Calculated properties

- MnRu4Al3 [P4/mmm]: DFT (r2SCAN) average QTAIM atomic volume of Mn 9.8 Å^3, average QTAIM atomic volume of Ru 20.2 Å^3, average QTAIM atomic volume of Al 5.0 Å^3
- DyNiIn [P-62m]: DFT (r2SCAN) L* 78, a* -4, CIE 1976 b* coordinate 3, C* (CIELAB color) 5